compound, symmetry, method, result
Zn₂Ga₈Al₃, Cmmm, r2SCAN, "electrons per atom (filled shells, Zn 3d) 9.9; band centre from the Fermi level (filled shells, Zn 3d) -7.93 eV; electrons per atom (filled shells, Ga 4s) 1.3; band centre from the Fermi level (filled shells, Ga 4s) -5.74 eV; electrons per atom (filled shells, Ga 4p) 2.1; band centre from the Fermi level (filled shells, Ga 4p) -3.91 eV"
TiRh₃Zn₂, P4/mmm, r2SCAN, "electrons per atom (filled shells, Ti 3d) 2.7; band centre from the Fermi level (filled shells, Ti 3d) -2.91 eV; electrons per atom (filled shells, Rh 4d) 8.6; band centre from the Fermi level (filled shells, Rh 4d) -2.63 eV; electrons per atom (filled shells, Zn 3d) 10; band centre from the Fermi level (filled shells, Zn 3d) -6.98 eV"
VCoIrZn, F4̄3m, r2SCAN, "electrons per atom (filled shells, Zn 3d) 9.9; band centre from the Fermi level (filled shells, Zn 3d) -7.45 eV"
Mg2CoIn3, P63/mmc, r2SCAN, "electrons per atom (filled shells, Co 3d) 8.0; band centre from the Fermi level (filled shells, Co 3d) -1.64 eV; electrons per atom (filled shells, In 5s) 1.2; band centre from the Fermi level (filled shells, In 5s) -5.83 eV; electrons per atom (filled shells, In 5p) 2.7; band centre from the Fermi level (filled shells, In 5p) -3.40 eV"
Yb₂IrIn₈, P4/mmm, r2SCAN, "electrons per atom (filled shells, Yb 5d) 2.2; band centre from the Fermi level (filled shells, Yb 5d) -3.05 eV; electrons per atom (filled shells, Yb 4f) 13.7; band centre from the Fermi level (filled shells, Yb 4f) -0.47 eV; electrons per atom (filled shells, Ir 5d) 8.2; band centre from the Fermi level (filled shells, Ir 5d) -2.62 eV"
Cd₂Sn₂SbP₃, C2, r2SCAN+rVV10, "electrons per atom (filled shells, Cd 4d) 10; band centre from the valence band top (filled shells, Cd 4d) -8.54 eV; electrons per atom (filled shells, Sn 5s) 1.3; band centre from the valence band top (filled shells, Sn 5s) -8.29 eV; electrons per atom (filled shells, Sn 5p) 2.3; electrons per atom (filled shells, Sb 5s) 1.7"
Y₃RuZn₂, Cmmm, r2SCAN, "electrons per atom (filled shells, Y 4d) 2.3; band centre from the Fermi level (filled shells, Y 4d) -1.79 eV; electrons per atom (filled shells, Ru 4d) 7.5; band centre from the Fermi level (filled shells, Ru 4d) -1.77 eV; electrons per atom (filled shells, Zn 3d) 9.9; band centre from the Fermi level (filled shells, Zn 3d) -7.21 eV"
SrAg₂Au, Cmcm, r2SCAN, "electrons per atom (filled shells, Ag 4d) 9.9; band centre from the Fermi level (filled shells, Ag 4d) -4.70 eV; electrons per atom (filled shells, Au 5d) 9.8; band centre from the Fermi level (filled shells, Au 5d) -4.46 eV"